First-principles data

1. Br adsorbed on the clean m-HfO₂(1̄11) surface, areal density of adsorbates: 0.76 nm⁻²: ωB97M-V//r²SCAN+rVV10 (remark: not checked against measurements) energy of adsorption, negative when adsorption is favorable -0.87 eV, adsorption energy relative to ½ Br₂ 0.14 eV
2. Al(CH3CH(CH2)CH3)3 adsorbed on Al-terminated RuAl(100) precovered with 11.2 F per nm², periodic surface cell of 1.61 square nanometres: optB88-vdW//rev-vdW-DF2 (remark: the same calculation in rev-vdW-DF2 missed its lab check on clean surfaces; the surface itself rearranges; an adsorbed state may be short-lived; only a state on top of the layer, and a chemisorbed one may have been missed; the search may have missed a lower arrangement of the layer) E_ad (negative = bound) -1.40 eV
3. AlCl3 adsorbed on Al-terminated Al3Ti(110) precovered with 17.9 Ti per nm², 1.4 nm² cell: RPBE//rev-vdW-DF2 (remark: the same calculation in rev-vdW-DF2 missed its lab check on clean surfaces; the surface itself rearranges; the program warned about an electronic state; an adsorbed state may be short-lived; it may split as it lands) E_ad (negative = bound) -2.57 eV, change in adsorption energy relative to the clean surface (positive = weaker binding) -1.35 eV
4. SiH₃Cl/WSi₂(112) adsorption system (tetragonal phase, Si-terminated, 9.6 Si/nm² preadsorbed), periodic surface cell of 1.24 square nanometres: RPBE//rev-vdW-DF2 (remark: the same calculation in rev-vdW-DF2 missed its lab check on clean surfaces) E_ad (negative = bound) 0.25 eV, change in adsorption energy relative to the clean surface (positive = weaker binding) 0.10 eV
5. atom of iodine bound to the silicon-terminated (110) face of Mo₃Si already covered with 3.7 N(CH₃)₂ units per square nanometer, periodic surface cell of 1.35 square nanometres: RPBE//rev-vdW-DF2 (remark: the same calculation in rev-vdW-DF2 missed its lab check on clean surfaces; the search may have missed a lower arrangement of the layer) E_ad (negative = bound) -1.85 eV, change in adsorption energy relative to the clean surface (positive = weaker binding) 0.17 eV
6. Al(CH3)3 adsorbed on Al-terminated θ-CuAl2(001) precovered with 3.8 (Cp) per nm², 1.83 nm² cell: optB88-vdW//rev-vdW-DF2 (remark: the same calculation in rev-vdW-DF2 missed its lab check on clean surfaces; the surface itself rearranges; the search may have missed a lower arrangement of the layer) E_ad (negative = bound) -0.98 eV
7. SiH3CH3 adsorbed on Mo/Si-terminated tetragonal MoSi2(110): rev-vdW-DF2 (remark: this method missed its lab check) E_ad (negative = bound) -1.36 eV, ΔE_form with CH₄, SiH₄ and H₂ gases as the energy reference -1.12 eV
8. WF₆ on the (101) surface of α-cristobalite SiO₂ carrying 4.9 NH₂ groups per nm², undissociated, 0.61 molecules/nm²: rev-vdW-DF2//r²SCAN+rVV10 (remark: not checked against measurements; the surface is metastable, as it has a lower form) energy of adsorption, negative when adsorption is favorable -0.68 eV
9. aniline adsorbed on bare amorphous Al2O3, undissociated, 0.90 molecules/nm²: rev-vdW-DF2//r²SCAN+rVV10 (remark: not checked against measurements; one small patch, and a learned potential made the glass) energy of adsorption, negative when adsorption is favorable -1.62 eV
10. Ir(hfac)(CO)2 adsorbed on Ir(111) precovered with 1.2 hfac per nm², 1.61 nm² cell, hfac: hexafluoroacetylacetonate: rev-vdW-DF2 (remark: this method missed its lab check on clean surfaces) E_ad (negative = bound) -2.84 eV, change in adsorption energy relative to the clean surface (positive = weaker binding) 0.00 eV
11. W(CO)6 adsorbed on fluorinated bixbyite Y2O3(111), with 3.1 bridging F per nm², coverage 0.52 per nm², intact: r²SCAN+rVV10 (remark: not checked against measurements) energy of adsorption, negative when adsorption is favorable -1.30 eV
12. Pt(MeCp)Me3 adsorbed on bare Si(100), with buckled dimers (p(2×2)), undissociated, 0.85 molecules/nm²: HSE06-D3//r²SCAN+rVV10 (remark: the same calculation in r2SCAN+rVV10 missed its lab check; partly dissociated, with a bond stretched by over 18%; at best metastable, as a reacted form is lower in r2SCAN+rVV10) energy of adsorption, negative when adsorption is favorable -3.14 eV
13. TiI4 adsorbed on Al-terminated γ-TiAl(110) precovered with 17.5 Al per nm², periodic surface cell of 1.37 square nanometres: r²SCAN+rVV10//rev-vdW-DF2 (remark: the same calculation in rev-vdW-DF2 missed its lab check on clean surfaces; the energy of spin polarization is rev-vdW-DF2's; an adsorbed state may be short-lived; it may split as it lands; the slab's lower magnetic state isn't used) E_ad (negative = bound) -2.27 eV
14. BCl3 adsorbed on TiN(111), with a full layer of F in the places of the next N, coverage 1.08 per nm², intact: rev-vdW-DF2 (remark: not checked against measurements; an idealized termination) energy of adsorption, negative when adsorption is favorable -0.29 eV
15. MeOH adsorbed on hydroxylated monoclinic ZrO2(001), with 7.5 bridging OH per nm², coverage 0.93 per nm², intact: r²SCAN+rVV10 (remark: not checked against measurements) energy of adsorption, negative when adsorption is favorable -1.08 eV
16. CoCp(CO)2 adsorbed on Si-terminated CoSi2(111) precovered with 6.1 I per nm², periodic surface cell of 1.49 square nanometres: rev-vdW-DF2 (remark: this method missed its lab check on clean surfaces; the search may have missed a lower arrangement of the layer) E_ad (negative = bound) -0.52 eV
17. PH₃ on Ge(111) terminated by one Cl atom per surface Ge atom, undissociated, 0.80 molecules/nm²: ωB97M-V//r²SCAN+rVV10 (remark: not checked against measurements) energy of adsorption, negative when adsorption is favorable -0.15 eV
18. SiMe3(NMe2) adsorbed on bare TaC(100), coverage 0.78 per nm², intact: rev-vdW-DF2 (remark: the same calculation in r2SCAN+rVV10 missed its lab check) energy of adsorption, negative when adsorption is favorable -1.11 eV
19. CO₂ bound to the Si-terminated (210) face of HfSi (unit cell with b < c < a): rev-vdW-DF2 (remark: this method missed its lab check) E_ad (negative = bound) -1.38 eV, ΔE_form with H₂O, CH₄ and H₂ gases as the energy reference 0.60 eV
20. atomic I adsorbed on Ni/Si-terminated NiSi(111) precovered with 1.3 iPr-amd per nm², 1.54 nm² cell, iPr-amd: N,N'-diisopropylacetamidinate: r²SCAN+rVV10//rev-vdW-DF2 (remark: the same calculation in rev-vdW-DF2 missed its lab check on clean surfaces; the layer rearranges into a higher form than its reference, and a lower one may exist) E_ad (negative = bound) -2.74 eV
21. acetylacetone (enol) adsorbed on GaN(10-10), with one F on each top Ga and one H on each top N, coverage 1.01 per nm², intact: RPBE-D3//r²SCAN+rVV10 (remark: not checked against measurements) energy of adsorption, negative when adsorption is favorable -0.69 eV
22. SiCl₄ adsorbed on the CO-precovered Si-terminated NiSi₂(111) surface (7.8 CO/nm²), periodic surface cell of 1.15 square nanometres: optB88-vdW//rev-vdW-DF2 (remark: the same calculation in rev-vdW-DF2 missed its lab check on clean surfaces; an adsorbed state may be short-lived; the layer has a lower arrangement that the search missed; the layer is metastable) E_ad (negative = bound) -0.67 eV, change in adsorption energy relative to the clean surface (positive = weaker binding) -0.15 eV
23. AsH3 adsorbed on fluorinated rutile TiO2(110), with 5.2 terminal F and 5.2 bridging F per nm², coverage 0.87 per nm², intact: r²SCAN+rVV10 (remark: not checked against measurements; depends on the slab's thickness; the surface is metastable, as it has a lower form) energy of adsorption, negative when adsorption is favorable -0.20 eV
24. HI adsorbed on Ru(0001) precovered with 5.9 C2H5 per nm², 1.02 nm² cell: optB88-vdW//rev-vdW-DF2 (remark: the same calculation in rev-vdW-DF2 missed its lab check on clean surfaces) E_ad (negative = bound) -0.31 eV